Simulation summary

LAK on r2SCAN geometries predicts that a Ga atom (bonded to 4 O at 1.82 to 1.91 Å) in non-crystalline In–Ga–Zn oxide with [In]:[Ga]:[Zn] = 2:3:1 (pristine, quenched model 5) (remark: such values missed their lab check; a learned potential made the glass; the sign means little, as η is near 1) has a C_Q (e²qQ/h) of ⁷¹Ga of -21.1 MHz.